Calculated properties

compound  symmetry  case  theory  remark  valence band maximum below the vacuum level [eV]
GeBiTe$_{3}$  P$\bar{3}$1m  freestanding sheet, 4 layers  rVV10  -  5.08
arsenic dioxide  -  Se at the O position (Se$_{\mathrm{O}}$) (site 1 of 3) in a sheet, 1 in 16  HSEsol  doubtful  8.38
Hf2Ti2SnS10  -  Te substituting for S (next to 1 Sn and 2 Ti) in a sheet, 1 in 30  HISS  -  7.03
CaInBr$_{3}$  Cmcm  (110)-oriented surface, 8.0 Å film  r²SCAN  -  6.07
NiGeO$_{3}$  R$\bar{3}$  (11$\bar{2}$0)-oriented surface, 9.9 Å film  r²SCAN  -  6.79
SnF$_{3}$  Fm$\bar{3}$m  (001)-oriented surface, 8.7 Å film  HSE06  -  8.81
Ba$_{2}$FeBiO$_{6}$  Fm$\bar{3}$m  (110)-oriented surface, 5.8 Å film  HSE06  not the ground state  6.40
Ca$_{2}$PtO$_{4}$  Pbam  (100)-oriented surface, 11.4 Å film  HISS+SOC  -  5.75
In$_{2}$Ga$_{3}$PAs$_{4}$  Imm2  (010)-oriented surface, 10.2 Å film  r²SCAN  -  5.20
KHI$_{2}$  I4/mcm  (100)-oriented surface, 7.9 Å film  vdW-DF3-opt1  -  6.51
ZrSn$_{2}$S$_{4}$Se$_{2}$  C2/m  freestanding sheet, 1 layer  LDA  -  6.45
RbKCdO$_{2}$  I4mm  (110)-oriented surface, 11.3 Å film  GGA-PBEsol  -  4.00
Ca$_{3}$InN$_{3}$  P6$_{3}$/m  (0001)-oriented surface, 5.0 Å film  LDA  -  4.38
InAl$_{2}$As$_{3}$  Cc  (010)-oriented surface, 18.5 Å film  HSE06  -  5.61
Sb$_{3}$AsS$_{6}$  -  freestanding sheet  LDA  doubtful  5.51
YWN$_{3}$  Ama2  (100)-oriented surface, 7.5 Å film  HSEsol  -  5.16